DFT (r2SCAN) gives Pb_In in Al1 Ga2 In1 Sb4 (P-4m2) (1 of 4 replaced) a cell length a of 4.433 Å, a lattice parameter c of 12.60 Å, a mean distance between the dopant and its 4 nearest neighbours of 2.943 Å and a relative change in mean atomic volume of 1.400 %.

DFT (r2SCAN) gives Ag_Pb (site 4 of 4) in Pb4 Se1 Sn2 Te5 (P3m1) (1 of 12 replaced) a cell length a of 4.515 Å, a lattice parameter c of 22.09 Å, a mean distance between the dopant and its 6 nearest neighbours of 3.119 Å and a relative change in mean atomic volume of -2.572 %.

r2SCAN+D3(BJ) gives Si_Ti in 1T-titanium(IV) sulfide (P-3m1) (1 of 9 replaced) a cell length a of 3.400 Å, a lattice parameter c of 5.707 Å, a mean distance between the dopant and its 6 nearest neighbours of 2.308 Å and a relative change in mean atomic volume of -0.051 %.

r2SCAN+D3(BJ) gives Sn_Sb (site 1 of 3) in Sb1 Te1 (P-3m1) (1 of 24 replaced) a cell length a of 4.286 Å, a lattice parameter c of 24.21 Å, a mean distance between the dopant and its 6 nearest neighbours of 3.109 Å and a relative change in mean atomic volume of -0.570 %.